At the Stillinger-Weber (force field) level, ordered Hg0.5Zn0.5Se [#8] shows a shear modulus (Hill average) of 22.47 GPa, a Young's modulus (Hill average) of 59.75 GPa, a Poisson's ratio (Hill average) of 0.329, a longitudinal speed of sound in a polycrystal of 3.564 km/s, a transverse speed of sound in a polycrystal of 1.798 km/s and an elastic Debye temperature of 204.4 K.

According to PET-MAD-S 1.6 (machine-learned potential), AuInAt4 [#82] has a shear modulus (Hill average) of 3.92 GPa, a Young's modulus (Hill average) of 10.41 GPa, an elastic constant C11 of 13.16 GPa, an elastic constant C12 of 6.02 GPa, an elastic constant C13 of 10.19 GPa and an elastic constant C33 of 15.21 GPa.

At the PET-OMAD-S (machine-learned potential) level, ordered Ga0.5Al0.5P0.75Sb0.25 [#35] shows a shear modulus (Hill average) of 38.67 GPa, a Young's modulus (Hill average) of 98.19 GPa, a highest zone-centre vibration of the computed cell of 404.6 cm⁻¹, a Poisson's ratio (Hill average) of 0.270, a Vickers hardness (empirical estimate) of 5.839 GPa and a longitudinal speed of sound in a polycrystal of 5.667 km/s.

At the MACE-MPA-0 (machine-learned potential) level, SrCuSn3 [#107] shows a shear modulus (Hill average) of 11.08 GPa, a Young's modulus (Hill average) of 30.88 GPa, an elastic constant C11 of 57.78 GPa, an elastic constant C12 of 44.14 GPa, an elastic constant C13 of 41.83 GPa and an elastic constant C33 of 66.63 GPa.

At the PET-OMAD-S+D3(BJ) (machine-learned potential) level, Cs2MgC2O6 [#166] (remark: doubtful: it relaxed to a cell whose proportions differ from the given one's by over 8%) shows a shear modulus (Hill average) of 22.37 GPa, a Young's modulus (Hill average) of 57.72 GPa, a Poisson's ratio (Hill average) of 0.290, a longitudinal speed of sound in a polycrystal of 4.173 km/s, a transverse speed of sound in a polycrystal of 2.270 km/s and an elastic Debye temperature of 310.9 K.

At the PET-OMat-S (machine-learned potential) level, ScNbAl4 [#216] shows a shear modulus (Hill average) of 91.96 GPa, a Young's modulus (Hill average) of 215.9 GPa, an elastic constant C11 of 234.4 GPa, an elastic constant C12 of 48.38 GPa, an elastic constant C44 of 91.25 GPa and a Poisson's ratio (Hill average) of 0.174.

According to DFT (PBEsol), ordered In0.8Ga0.2As0.2Sb0.8 [#44] has a shear modulus (Hill average) of 22.70 GPa, a Young's modulus (Hill average) of 58.54 GPa, a Poisson's ratio (Hill average) of 0.289, a Vickers hardness (empirical estimate) of 3.427 GPa, a longitudinal speed of sound in a polycrystal of 3.682 km/s and a transverse speed of sound in a polycrystal of 2.004 km/s.

According to MACE-MPA-0 (machine-learned potential), CaGeC [P4/nmm] has a shear modulus (Hill average) of 23.51 GPa, a Young's modulus (Hill average) of 59.97 GPa, an elastic constant C11 of 70.87 GPa, an elastic constant C12 of 21.56 GPa, an elastic constant C13 of 22.71 GPa and an elastic constant C33 of 143.6 GPa.